Task: estimate the r2SCAN meta-GGA result for SrCa$_2$Mg$_2$ (space group P4/mbm).
Answer: Ca NQCC (absolute value) 1.09 MHz, highest NQR transition frequency for Ca 0.219 MHz, Mg-site V$_{zz}$ -0.20 ×10²¹ V/m², magnesium electric field gradient (EFG) asymmetry parameter 0.50, Mg NQCC (absolute value) 0.962 MHz and highest NQR transition frequency for Mg 0.276 MHz

Task: estimate the r2SCAN meta-GGA result for CaLaPd$_2$ (space group Fm-3m).
Answer: average Bader charge of Ca 1.32 e, average Bader charge of La 1.43 e and average Bader charge of Pd -1.38 e

Task: estimate the r2SCAN+U result for BaMnRuO6 (space group P312).
Answer: on-site magnetic moment m_Mn 2.52 Bohr magnetons and on-site magnetic moment m_Ru -0.96 Bohr magnetons

Q: What does r2SCAN meta-GGA give for SrLa$_2$SnN$_4$ (space group Cmcm)?
A: The average Bader charge of Sr is 1.53 e, the average Bader charge of La is 1.85 e, the average Bader charge of Sn is 1.71 e and the average Bader charge of N is -1.73 e.

Q: What does r2SCAN meta-GGA give for Y$_4$CuZn (space group P4/mmm) (remark: metallic, and in good metals electrons carry most of the heat)?
A: The Pugh's ductility index (B/G) is 1.69, the v$_l$ is 4.33 km s⁻¹, the transverse acoustic velocity is 2.49 km s⁻¹, the average speed of sound is 2.77 km s⁻¹, the Debye temperature is 279 K and the κ$_{min}$ is 0.60 W m-1 K-1.

Q: What does r2SCAN meta-GGA give for ScZrAl$_2$ (space group P4/mmm)?
A: The Zr NQCC (absolute value) is 14.6 MHz, the highest NQR transition frequency for Zr is 4.37 MHz, the Al-site V$_{zz}$ is -2.55 ×10²¹ V/m², the aluminum electric field gradient (EFG) asymmetry parameter is 0.00, the Al NQCC (absolute value) is 9.03 MHz and the highest NQR transition frequency for Al is 2.71 MHz.

Q: What does HSE06 hybrid DFT give for Ag$_3$TeS$_4$ (space group Pmn2$_1$)?
A: The calculated electronic band gap is 0.0 eV.

Q: What does r2SCAN meta-GGA give for Fe$_2$CoCuN (space group P4/mmm)?
A: The partial DOS of Fe 3d states at E$_F$ per eV and Fe atom is 1.17, the partial DOS of Co 3d states at E$_F$ per eV and Co atom is 0.96, the partial DOS of Cu 3d states at E$_F$ per eV and Cu atom is 0.23 and the partial DOS of N 2p states at E$_F$ per eV and N atom is 0.11.